Simulation summary

We ran DFT-PBEsol on LiBiO3 in R-3c (remark: doubtful) and found that its hole effective mass (harmonic mean over directions) is 2.625 mₑ.
When CdSnO3 in C2/m (-3.6% biaxial strain in the (001) plane) is calculated with MACE-MPA-0 (machine-learned potential), the atomic volume is 14.1 Å3/atom.
We ran PBE+U on Eu2Pb5Rh3 in #36 and found that its formation enthalpy is -0.30 eV atom⁻¹.
When PdAu in R-3m (+1.2% biaxial strain in the (10-10) plane) is calculated with DFT-PBEsol, the out-of-plane strain ε_⊥ for the (10-10) orientation is -1.460 %.
When Cd2HgTe3 in #119 is calculated with DFT-PBEsol, the formation enthalpy is -0.30 eV atom⁻¹.
When a two-dimensional crystal of PPb is calculated with r²SCAN+D3(BJ), the calculated electronic band gap is 0.83 eV.
When AuIn8Ni in #21 is calculated with DFT-PBE, the mass density is 8.002 g cm⁻³, the average nearest-neighbor distance is 2.735 Å, the cell parameter a is 6.418 Å, the length of lattice vector b is 11.83 Å, the unit cell dimension c is 6.421 Å and the average nearest-neighbor distance at the 8-coordinate Ni site is 2.720 Å.
When GaS in #194 (optimized from the NiAs prototype) is calculated with r²SCAN+D3(BJ), the atomic volume is 17.6 Å3/atom.
We ran DFT (LDA) on In5N8Y3 in #35 ((001) in-plane biaxial strain of +2.4%) and found that its average of the two in-plane principal stresses (tension taken as positive) is 8.444 GPa.
When HfN4Zr3 in #123 is calculated with SevenNet-l3i5 (machine-learned potential), the elastic modulus C44 is 96.74 GPa, the Poisson's ratio (Hill) is 0.290, the speed of sound (longitudinal, polycrystalline) is 6.865 km/s, the shear sound speed (polycrystalline) is 3.733 km/s and the Debye temperature from elastic wave velocities is 539.8 K.
When α-RuP4 in P21/c is calculated with DFT-HSE06, the calculated electronic band gap is 1.56 eV. In the lab, RuP4 (P21/c) shows a band gap of 0.38 eV (r, CdP4 type, powder, 300 to 500 K, thermal gap, twice the resistivity activation energy, resistivity vs temperature).
When ErNi4Sb4Y3 in #215 is calculated with DFT-PBEsol, the atomic volume is 20.5 Å3/atom.
When S3Se5Sn4 in #8 ((100) in-plane biaxial strain of -1%) is calculated with DFT (LDA) (remark: doubtful), the average electron effective mass is 0.26 mₑ.
We ran DFT-r2SCAN on As5Ga3In3P in #25 (uniaxial strain ε = +0.75% along [001]) and found that its atomic volume is 25.1 Å3/atom.
We ran DFT-PBEsol on Rb3Y2P3 in R-3m and found that its atomic volume is 41.6 Å3/atom.
We ran DFT-PBE on RuSi in #216 and found that its formation enthalpy is 0.29 eV atom⁻¹. In experiments on RuSi (phase not stated), the formation enthalpy is -84.5 kJ/mol (298 K).